When the O$_{\mathrm{i}}$–Ti$_{\mathrm{In}}$ center in bixbyite indium oxide (space group Ia$\bar{3}$, #206) (defect charge +2, S = 1/2, In position (6 × O, d$_{avg}$ = 2.19 Å), ~C1 point symmetry) is calculated with DD-PBE0 on HSE06 geometries, the net spin on all the In atoms is 0.00 electrons, the net spin on all the O atoms is 1.02 electrons and the net spin on all the Ti atoms is -0.02 electrons.